Calculated properties

Ir_Si in Si (charge 0, spin 1/2, about C3v symmetry, nucleus: Si with 4 Si at 2.35 to 2.36 Å, 3.95 Å from the atom with the most spin, mean of 3 alike) was studied in HSE, where its Voronoi spin population of the atom equals 0.045 electrons, its integrated s spin density inside the atomic PAW sphere equals 0.005 electrons, its N_p↑ − N_p↓ in the atom's PAW sphere equals 0.016 electrons and its N_d↑ − N_d↓ in the atom's PAW sphere equals 0.001 electrons. Within r2SCAN on HSE06 geometries, the V_Si–C_Si complex in 4H-SiC (4H polytype, charge -1, spin 3/2, on the hexagonal site of Si and the quasi-cubic site of Si, about Cs symmetry, nucleus: Si with 4 C at 1.87 to 1.92 Å, 1.88 Å from the atom with the most spin, mean of 2 alike) is found to have a Voronoi spin population of the atom of 0.003 electrons. The V_N–Mg_Si complex in beta-Si3N4 (charge -2, spin 1/2, on the N site with 3 Si at a mean 1.73 Å, about Cs symmetry, nucleus: Si with 3 N at 1.77 to 1.78 Å, 2.95 Å from the atom with the most spin) was studied in r2SCAN on HSE06 geometries, where its Voronoi spin population of the atom equals 0.284 electrons. Within HSE, the O_i–P_Si complex in alpha-quartz SiO2 (P3221) (charge 0, spin 1/2, about C2 symmetry, nucleus: Si with 4 O at 1.61 Å, 3.39 Å from the atom with the most spin) is found to have a Voronoi spin population of the atom of 0.000 electrons. Within r2SCAN on HSE06 geometries, B_i in monoclinic HfO2 (charge 0, spin 1/2, about C1 symmetry, nucleus: O with 1 B at 1.50 Å and 3 Hf at 2.11 to 2.35 Å, 1.5 Å from the atom with the most spin) (remark: this charge is never the stable one) is found to have a Voronoi spin population of the atom of 0.073 electrons.